Calculated properties

rev-vdW-DF2 predicts that the surface reaction Ir(CH2CHCH2)2(ads) + H(ads) → Ir(CH2CHCH2)(ads) + CH3CHCH2(ads) on Ir(100) (remark: this method missed its lab check; only an estimate, as no saddle converged) has an E_a relative to separately adsorbed reactants of 1.37 eV.